NaAlGeSe4 (I-4, no. 82); r²SCAN+rVV10; cell volume per atom 26.4 A^3/atom
LiThNSe (P4/nmm, no. 129); an optimally tuned hybrid with spin-orbit coupling; calculated E_gap 3.01 eV